Simulation summary

* Be2 H1 Si3 Th3 in P-62m: PBEsol ρ(300 K) for 8 nm × 8 nm wire 84.3 μΩ-cm
* Ca4 Cu3 H12 in Im-3m: PBEsol magnetic moment 0.0 μB/atom